| Crystal | Space group | Case | Theory | Remark | Result |
|---|---|---|---|---|---|
| Mn5As2Te2 | P-3m1 | - | HSE06 | - | theoretical bandgap energy 1.12 eV |
| ErRuSn | #62 | - | PBE | - | volume 21.4 Å3/atom |
| LiSmO2 | #62 | - | HSE06 | 4f levels left out | theoretical min. direct gap 5.99 eV |
| ScMnSb | #189 | double counting: fixed, kelvin: 600 | PBEsol+DMFT at 600 K with a fixed double counting, paramagnetic | - | E_g (DMFT, paramagnetic) 0.0 eV; largest long-lived local moment of the paramagnet along a single axis from dynamical mean-field theory 3.2 μB; largest equal-time local moment ⟨m_z²⟩^(1/2) from dynamical mean-field theory (DMFT) 3.40 μB |